Compound	Case	Theory	Remark	Result
2H-WS2 (P63/mmc) with Nb on 12.5% of the W sites (2.3×10²¹ cm⁻³)	bulk layered crystal, periodic array of neutral dopants, at the undoped r2SCAN+rVV10 lattice	r2SCAN on r2SCAN+rVV10 geometries	not checked against measurements	(E_VBM − EF)_SOC − (E_VBM − EF)_noSOC for the rigid-band pristine host with the same number of holes -0.058 eV
SnO2:Sb (P42/mnm, 3.12% of Sn sites, [Sb] = 8.6×10²⁰ cm⁻³)	periodic array of neutral dopants, at the undoped r2SCAN lattice	r²SCAN	not checked against measurements	SOC-induced change in EF − E_CBM (undoped host, rigid-band approximation, same electron concentration) -0.001 eV
SnO2 (P42/mnm) with F on 1.56% of the O sites (8.6×10²⁰ cm⁻³)	periodic array of neutral dopants, at the undoped r2SCAN lattice	r²SCAN	not checked against measurements	SOC-induced change in EF − E_CBM (undoped host, rigid-band approximation, same electron concentration) -0.001 eV
Sb-doped SiGe (F-43m, 3.7×10²⁰ cm⁻³, 1.56% of Si sites substituted)	ordered alloy, periodic array of neutral dopants, at the undoped r2SCAN lattice	r²SCAN	not checked against measurements	SOC-induced change in EF − E_CBM (undoped host, rigid-band approximation, same electron concentration) 0.000 eV
Re-doped 2H-MoSe2 (P63/mmc, 12.5% of Mo sites substituted, 2.0×10²¹ cm⁻³)	bulk layered crystal, periodic array of neutral dopants, at the undoped r2SCAN+rVV10 lattice	r2SCAN on r2SCAN+rVV10 geometries	not checked against measurements	SOC-induced change in EF − E_CBM (undoped host, rigid-band approximation, same electron concentration) -0.002 eV
3C-SiC (F-43m) with Ga on 3.12% of the Si sites (1.5×10²¹ cm⁻³)	periodic array of neutral dopants, at the undoped r2SCAN lattice	r²SCAN	not checked against measurements	(E_VBM − EF)_SOC − (E_VBM − EF)_noSOC for the rigid-band pristine host with the same number of holes 0.005 eV
boron-doped germanium (Fd-3m) with a substitutional dopant concentration of 3.4×10²⁰ cm⁻³ (0.781 at.%)	periodic array of neutral dopants, at the undoped r2SCAN lattice, conduction band edge taken at L	r²SCAN	not checked against measurements	(E_VBM − EF)_SOC − (E_VBM − EF)_noSOC for the rigid-band pristine host with the same number of holes 0.088 eV
ZnO (P63mc) with Lu on 2.78% of the Zn sites (1.2×10²¹ cm⁻³)	periodic array of neutral dopants, at the undoped r2SCAN lattice	r²SCAN	not checked against measurements	SOC-induced change in EF − E_CBM (undoped host, rigid-band approximation, same electron concentration) 0.001 eV
GaN (space group P63mc) with 1.39% Mg occupancy of the Ga sites (6.1×10²⁰ Mg atoms per cm³)	periodic array of neutral dopants, at the undoped r2SCAN lattice	r²SCAN	not checked against measurements	(E_VBM − EF)_SOC − (E_VBM − EF)_noSOC for the rigid-band pristine host with the same number of holes 0.002 eV
4H-SiC:Sb (P63mc, [Sb] = 1.0×10²¹ cm⁻³, 2.08% of Si sites)	periodic array of neutral dopants, site beside 4 C (hexagonal), at the undoped r2SCAN lattice, site symmetry 3m	r²SCAN	not checked against measurements; another form is close in energy, and other methods may prefer it	SOC-induced change in EF − E_CBM (undoped host, rigid-band approximation, same electron concentration) 0.000 eV
3C-SiC (F-43m) with Bi on 0.926% of the Si sites (4.5×10²⁰ cm⁻³)	periodic array of neutral dopants, at the undoped r2SCAN lattice	r²SCAN	not checked against measurements	SOC-induced change in EF − E_CBM (undoped host, rigid-band approximation, same electron concentration) -0.001 eV
ZnO (space group P63mc) with 1.39% Zr occupancy of the Zn sites (5.9×10²⁰ Zr atoms per cm³)	periodic array of neutral dopants, at the undoped r2SCAN lattice	r²SCAN	not checked against measurements	SOC-induced change in EF − E_CBM (undoped host, rigid-band approximation, same electron concentration) 0.001 eV
2H-MoSe2 (P63/mmc) with a substitutional Ta_Mo density of 6.7×10²⁰ cm⁻³ (4.17% of the Mo sublattice)	bulk layered crystal, periodic array of neutral dopants, at the undoped r2SCAN+rVV10 lattice	r2SCAN on r2SCAN+rVV10 geometries	not checked against measurements	(E_VBM − EF)_SOC − (E_VBM − EF)_noSOC for the rigid-band pristine host with the same number of holes 0.000 eV
InAs (F-43m) with C on 1.56% of the As sites (2.8×10²⁰ cm⁻³)	periodic array of neutral dopants, at the undoped r2SCAN+rVV10 lattice	r²SCAN	not checked against measurements	(E_VBM − EF)_SOC − (E_VBM − EF)_noSOC for the rigid-band pristine host with the same number of holes 0.083 eV
As-doped 2H-MoSe2 (P63/mmc, 6.25% of Se sites substituted, 2.0×10²¹ cm⁻³)	bulk layered crystal, periodic array of neutral dopants, at the undoped r2SCAN+rVV10 lattice	r2SCAN on r2SCAN+rVV10 geometries	not checked against measurements	(E_VBM − EF)_SOC − (E_VBM − EF)_noSOC for the rigid-band pristine host with the same number of holes -0.015 eV
V-doped 2H-MoS2 (P63/mmc, 12.5% of Mo sites substituted, 2.3×10²¹ cm⁻³)	bulk layered crystal, periodic array of neutral dopants, at the undoped r2SCAN+rVV10 lattice	r2SCAN on r2SCAN+rVV10 geometries	not checked against measurements	(E_VBM − EF)_SOC − (E_VBM − EF)_noSOC for the rigid-band pristine host with the same number of holes -0.013 eV
3C-SiC:B (F-43m, [B] = 1.5×10²¹ cm⁻³, 3.12% of C sites)	periodic array of neutral dopants, at the undoped r2SCAN lattice	r²SCAN	not checked against measurements	(E_VBM − EF)_SOC − (E_VBM − EF)_noSOC for the rigid-band pristine host with the same number of holes 0.005 eV
Zr-substituted beta-Ga2O3 (C2/m, Ga-site fraction 2.5%, dopant concentration 9.5×10²⁰ cm⁻³)	periodic array of neutral dopants, site beside 6 O, at the undoped r2SCAN lattice	r²SCAN	not checked against measurements	SOC-induced change in EF − E_CBM (undoped host, rigid-band approximation, same electron concentration) 0.000 eV
heavily Al-doped Si3Ge (P-4m2) with 1.04% substitution on the Si sublattice (3.8×10²⁰ cm⁻³)	ordered alloy, periodic array of neutral dopants, site beside 2 Si and 2 Ge, at the undoped r2SCAN lattice, site symmetry mm2	r²SCAN	not checked against measurements; another form is close in energy, and other methods may prefer it	(E_VBM − EF)_SOC − (E_VBM − EF)_noSOC for the rigid-band pristine host with the same number of holes 0.036 eV
Sn-substituted beta-Ga2O3 (C2/m, Ga-site fraction 2.5%, dopant concentration 9.5×10²⁰ cm⁻³)	periodic array of neutral dopants, site beside 6 O, at the undoped r2SCAN lattice	r²SCAN	not checked against measurements	SOC-induced change in EF − E_CBM (undoped host, rigid-band approximation, same electron concentration) 0.000 eV
Ge-doped InAs (F-43m, 5.6×10²⁰ cm⁻³, 3.12% of As sites substituted)	periodic array of neutral dopants, at the undoped r2SCAN+rVV10 lattice	r²SCAN	not checked against measurements	(E_VBM − EF)_SOC − (E_VBM − EF)_noSOC for the rigid-band pristine host with the same number of holes 0.095 eV
Ge (Fd-3m) with Bi on 0.463% of the Ge sites (2.0×10²⁰ cm⁻³)	periodic array of neutral dopants, at the undoped r2SCAN lattice, conduction band edge taken at L	r²SCAN	not checked against measurements	SOC-induced change in EF − E_CBM (undoped host, rigid-band approximation, same electron concentration) 0.000 eV
P-doped Si3Ge (P-4m2, 6.25% of Ge sites substituted, 7.5×10²⁰ cm⁻³)	ordered alloy, periodic array of neutral dopants, at the undoped r2SCAN lattice	r²SCAN	not checked against measurements	SOC-induced change in EF − E_CBM (undoped host, rigid-band approximation, same electron concentration) 0.000 eV
Si3Ge (P-4m2) with Bi on 6.25% of the Ge sites (7.5×10²⁰ cm⁻³)	ordered alloy, periodic array of neutral dopants, at the undoped r2SCAN lattice	r²SCAN	not checked against measurements	SOC-induced change in EF − E_CBM (undoped host, rigid-band approximation, same electron concentration) 0.000 eV
P-doped SiGe (F-43m, 3.7×10²⁰ cm⁻³, 1.56% of Ge sites substituted)	ordered alloy, periodic array of neutral dopants, at the undoped r2SCAN lattice	r²SCAN	not checked against measurements	SOC-induced change in EF − E_CBM (undoped host, rigid-band approximation, same electron concentration) 0.000 eV
Ge-doped GaAs (F-43m, 6.9×10²⁰ cm⁻³, 3.12% of As sites substituted)	periodic array of neutral dopants, at the undoped r2SCAN lattice	r²SCAN	not checked against measurements	(E_VBM − EF)_SOC − (E_VBM − EF)_noSOC for the rigid-band pristine host with the same number of holes 0.097 eV
SiGe (F-43m) with Ga on 1.56% of the Ge sites (3.7×10²⁰ cm⁻³)	ordered alloy, periodic array of neutral dopants, at the undoped r2SCAN lattice	r²SCAN	not checked against measurements	(E_VBM − EF)_SOC − (E_VBM − EF)_noSOC for the rigid-band pristine host with the same number of holes 0.053 eV
arsenic-doped germanium (Fd-3m) with a substitutional dopant concentration of 3.4×10²⁰ cm⁻³ (0.781 at.%)	periodic array of neutral dopants, at the undoped r2SCAN lattice, conduction band edge taken at L	r²SCAN	not checked against measurements	SOC-induced change in EF − E_CBM (undoped host, rigid-band approximation, same electron concentration) 0.000 eV